Calculated properties

| Formula | Method | Remark | Reaction barrier measured from the adsorbed reactant [eV] | TS energy vs. gas-phase reactant [eV] |
|---|---|---|---|---|
| BHCl₂(a) → BCl₂(a) + H(a) on the Mo(111) facet | RPBE//rev-vdW-DF2 | further bonds break past the saddle | 0.72 | -0.92 |
| the reaction CFCOH* → CFCO* + H* on Ru(0001) | r2SCAN+rVV10//rev-vdW-DF2 | the same calculation in rev-vdW-DF2 missed its lab check | 1.12 | -3.69 |